Simulation summary

Formula, System, Functional, Remark, kB T² d ln k_des/dT for molecular desorption at 400 °C [eV], "lg(k_des/s⁻¹), molecular desorption, T = 250 °C", "lg(k_des/s⁻¹), molecular desorption, T = 400 °C"
amorphous SiO2 film surface with an areal OH density of 4.1/nm², "MoOCl4 adsorbed on a full inhibitor layer of bis(dimethylamino)dimethylsilane (bound by SiMe2(NMe2)2 + H* → SiC4H12N* + C2H7N; 2.1 per nm²), less one molecule per cell,, simulation cell cross-section 1.45 nm²", transition-state theory on rev-vdW-DF2//r2SCAN+rVV10, "not checked against measurements; one patch of a glass that a learned potential made; the adsorbed precursor is ionized, so this holds only at about one per cell; the reference layer relaxed to a lower form; the slab has a lower form; with estimated vibrations", 0.49, 11.8, 12.9